Computed values

Calculations on GeHfO4 (P21/c) with PBE yield a hole effective mass (harmonic mean over directions) of 1.862 m₀, a Hill shear modulus of 106.9 GPa, an isotropic Young's modulus in the Voigt–Reuss–Hill (VRH) scheme of 273.2 GPa, a Hill-averaged Poisson ratio of 0.277 and a longitudinal wave speed c_L in a polycrystal of 6.670 km s⁻¹.